Computed values

Calculations on antisite mixing between the sublattices of CuAl<sub>2</sub> (space group I4/mcm) (chemical long-range order -0.01 on a scale from 0 for random to 1 for ordered) with r2SCAN on PBEsol geometries (remark: the lattice partly rebuilt itself on relaxing; a cell changed shape, which a film might not allow) yield an approx. Cu share of PDOS(E<sub>F</sub>) of 56 % and an approx. Al share of PDOS(E<sub>F</sub>) of 44 %.

With r2SCAN+rVV10, we obtain for polar orthorhombic Hf<sub>0.5</sub>Zr<sub>0.5</sub>O<sub>2</sub> (space group 29) with cation-site Mg at 6.25% and compensating O vacancies on 3.12% of the O sublattice ((001) film, biaxial strain ε = 0%, one quasi-random cation arrangement in a Hf<sub>15</sub>Zr<sub>15</sub>Mg<sub>2</sub>O<sub>62</sub> cell) (remark: not checked against measurements) an ε<sub>r</sub>^S (static, mean) of 23.3, an out-of-plane static relative permittivity of the film, strain-clamped of 26.3, a direction-averaged optical permittivity of 4.75, a static dielectric constant for E ∥ a (long axis), clamped cell of 19.7, a κ along b (static, fixed strain) of 23.9 and a clamped static relative permittivity along the polar axis c of 26.3.

Calculations on the gas-phase dissociation ZrEtCl⁺ → ZrCl⁺ + C2H5 with ωB97M-V//ωB97X-D3(BJ) (remark: not checked against measurements) yield a dissociation energy D_0 of 3.21 eV.

Calculations on Br atom loss from gaseous CdBr<sub>2</sub> to form CdBr with r2SCAN-D4//ωB97X-D3(BJ) (remark: not checked against measurements) yield a dissociation energy at 0 K of 3.41 eV.

Calculations on Mn located at the Σ5 (001) twist grain boundary of fcc Cu (solute coverage of one atom per 0.64 nm²) with PBEsol (remark: only its sign in r2SCAN was checked against measurements) yield a Rice-Wang change in cleavage work per impurity atom (negative when embrittling), impurity at its minimum-energy site on either cleaved surface of 0.23 eV.

Calculations on the bond scission of adsorbed OSiO that gives SiO* and O* on molybdenum (110) with RPBE//rev-vdW-DF2 (remark: not checked against measurements) yield an energy change of the surface reaction, each species adsorbed on its own of -0.72 eV.

Calculations on WF<sub>6</sub> + HN(CH<sub>3</sub>)<sub>2</sub> → W(N(CH<sub>3</sub>)<sub>2</sub>)F<sub>5</sub> + HF (protonolysis, gas phase) with r2SCAN-D4//ωB97X-D3(BJ) (remark: the same calculation in ωB97M-V missed its lab check on activation energies) yield an activation enthalpy at 298 K relative to the separated reactants on the singlet surface of 75.2 kJ mol⁻¹.

Calculations on an isolated pair of neutral K and As atoms (lowest electronic state found, head-on collision, by centre-of-mass energy) with scalar-relativistic r2SCAN (remark: not checked against measurements) yield a classical turning point at 1 eV of 2.172 Å, a classical turning point at 3 eV of 1.938 Å, a classical turning point at 10 eV of 1.598 Å, a classical turning point at 30 eV of 1.318 Å, a classical turning point at 100 eV of 1.028 Å and a classical turning point at 300 eV of 0.760 Å.

Calculations on P42/nmc-phase Hf<sub>0.5</sub>Zr<sub>0.5</sub>O<sub>2</sub> with 3.12% La and 3.12% Gd cation substitution, compensated by vacancies on 1.56% of the O sites (stress-free, Hf<sub>15</sub>Zr<sub>15</sub>LaGdO<sub>63</sub> SQS supercell, one configuration) with LDA (remark: the same calculation in r2SCAN+rVV10 missed its lab check; the tetragonal cell is distorted, and is tetragonal only on average; the cell is held, and may deform if free; linear only in small fields) yield an ε<sub>r</sub>^S (static, mean) of 33.4, a lowest principal low-frequency permittivity at constant strain, electronic plus ionic of 22.5, an intermediate principal value of the clamped static dielectric tensor of 35.8 and a highest principal static k value at fixed strain of 41.9.

With rev-vdW-DF2 on r2SCAN+rVV10 geometries, we obtain for single Sb atom on freestanding pristine monolayer InSe (remark: not checked against measurements; assumes that the spin changes freely) a penetration barrier through the sheet from the landing site of 0.94 eV.

With PBEsol, we obtain for the band of the umbrella of SiH3 bonded to Sn (one mode per cell) at the reacting site after the step SiH4(g) → SiH3* + H* (at the two atoms of one dimer (bare Si and bare Sn)) on pristine Si(001)(2×1) (simulation cell of 2.4 nm²) (remark: the product may have lower forms) a harmonic vibrational frequency of 786 cm-1.

With scalar-relativistic Hartree-Fock, we obtain for an isolated pair of neutral Nb atoms (lowest electronic state found, relative to the separate atoms) (remark: not checked against measurements) a V(r = 0.3 Å) of 10184.6 eV, a V(r = 0.35 Å) of 6881.3 eV, a V(r = 0.4 Å) of 4910.3 eV, a V(r = 0.45 Å) of 3456.2 eV, a V(r = 0.5 Å) of 2475.0 eV and a V(r = 0.6 Å) of 1380.9 eV.

Calculations on F at the asymmetric 70° grain boundary (10 -6 -4 1)/(8 -6 -2 -9) in hcp Ru (lowest arrangement found, 7.94 solute atoms per nm²) with r²SCAN (remark: not checked against measurements; the solute changed the boundary's structure; a lower structure may exist) yield an E<sub>seg</sub> relative to the most stable site in bulk Ru, averaged per solute atom (negative if bound) of -3.75 eV.

With r2SCAN-D4//ωB97X-D3(BJ), we obtain for the gas-phase dissociative electron attachment e⁻ + Rh(hfac)(CO)2 → Rh(CO)2 + hfac⁻ (hfac: hexafluoroacetylacetonato) (remark: not checked against measurements) a thermochemical onset at 0 K of 0.47 eV.

With harmonic transition-state theory on RPBE//rev-vdW-DF2, we obtain for the reaction Ta(CH3OH)N* → TaN* + CH3OH* on N-terminated ε-TaN(10-11) (remark: the barrier may be far too high, as the path may not begin at the reactant's lowest pose) a base-10 logarithm of the forward reaction rate constant in s⁻¹ at 200 °C of 0.9, a base-10 logarithm of the forward reaction rate constant in s⁻¹ at 300 °C of 2.9, a base-10 logarithm of the forward reaction rate constant in s⁻¹ at 400 °C of 4.4 and a log₁₀(k_−1/s⁻¹), reverse step, per site with θ = 1 for each reacting adsorbate, T = 300 °C of 2.7.

Calculations on NiCp2 adsorbed on bare NiSi(010), in the setting Pnma, whose b is the shortest axis (not dissociated, surface concentration 0.89E14 cm-2) with rev-vdW-DF2 (remark: not checked against measurements; partly dissociated, with a bond stretched by over 18%; the thin slab distorts; the surface is metastable, as it has a lower form) yield an energy of adsorption, negative when adsorption is favorable of -2.13 eV.

With LDA, we obtain for monoclinic (P21/c) Hf<sub>0.5</sub>Zr<sub>0.5</sub>O<sub>2</sub> with Al on 12.5% and Ce on 6.25% of cation sites and compensating vacancies on 3.12% of O sites (stress-free, Hf<sub>13</sub>Zr<sub>13</sub>Al<sub>4</sub>Ce<sub>2</sub>O<sub>62</sub> SQS supercell, one configuration) (remark: not checked against measurements) a minimum pseudocubic lattice parameter of 5.053 Å, a pseudocubic lattice parameter b<sub>pc</sub>, with a<sub>pc</sub> ≤ b<sub>pc</sub> ≤ c<sub>pc</sub> of 5.105 Å and a longest pseudocubic axis of 5.238 Å.

Calculations on a surface Al atom (bonded to H and 3 O; 0.3 Å above the adsorbate-free surface's top heavy atom) beside intact adsorbed trisilylamine on bare α-Al2O3(0001) (coverage 0.73 per nm²) with HSE06 ΔSCF on r2SCAN+rVV10 geometries (remark: its lab check passed, but had no case like this; its calibration, in a metal, may not carry over; at best metastable, as a reacted form is lower) yield a binding energy E<sub>b</sub> of the aluminum 2p3/2 level with respect to the vacuum level of the surface without adsorbates (calibrated to one measured line) of 78.23 eV.

Calculations on the gas-phase dissociative ionization e⁻ + IrI3 → IrI2 + I⁺ + 2 e⁻ with PBE0-D3(BJ)//ωB97X-D3(BJ) (remark: not checked against measurements; includes a large, rough spin-orbit shift; a ground state's spin is unsure) yield a thermochemical onset at 0 K of 11.83 eV.

With r2SCAN+rVV10 on rescaled PBEsol geometries, we obtain for the S adatom on the (111) surface of Ag (space group Fm-3m) (unreconstructed stepped (332) surface, 13.2 Å wide terraces, close-packed B steps with triangular microfacets, S adsorbed in hcp hollows at the terrace center every 8.6 Å parallel to the step, each bound to 3 terrace Ag) (remark: not checked against measurements) a relative energy ΔE with respect to the most favorable terrace site of 0.05 eV.

Calculations on an H atom (neighbours Zn at 1.71 Å (which has 3 O), Zn at 1.86 Å (3 O); nearest O at 2.61 and 2.64 Å) at an O vacancy holding two H (charge 0; as two H on metals; the missing O was bonded to 1 In and 3 Zn; nearest metals Zn at 1.9 Å, In at 2.0 Å, Zn at 2.1 Å, Zn at 2.9 Å and Zn at 3.1 Å) in a-InGaZnO<sub>4</sub> (low density, 4.75 g/cc) with r²SCAN (remark: such values missed their lab check, which had only other elements; a learned potential made the glass) yield a ²H QCC (C_Q) of 0.030 MHz and a η<sub>Q</sub> of 0.85.

With PBEsol, we obtain for antipolar orthorhombic (Pbca) ZrO2 with In on 12.5% of the cation sites and Nb on 12.5% of the cation sites (stress-free, one quasi-random Zr24In4Nb4O64 cell) (remark: not checked against measurements) a total energy difference with respect to the polar Pca2_1 polymorph of -8.9 meV per formula unit.

Calculations on the N dopant at the O site of amorphous In-Ga-O with cation ratio In:Ga = 2:1 (4-fold O site, pre-defect In–O distances 2.14/2.16/2.20/2.38 Å) with HSE06 (relaxed in HSE06) (remark: a learned potential made the glass; not checked against measurements, and a related check on crystals missed; the RPA puts such levels lower in energy; one site in one model) yield a (+/-) charge transition level below the CBM of 0.65 eV.

Calculations on CNH* → CN* + H* on the Si-terminated CoSi<sub>2</sub>(111) surface with rev-vdW-DF2 yield a N–H distance in the transition state, breaking bond of 1.30 Å, an imaginary frequency of the transition state (magnitude, rigid slab) of 1306 cm-1, a total net Bader charge of the adsorbed species in the TS geometry of -0.62 e and a ΔZPE‡ (forward) of -0.15 eV.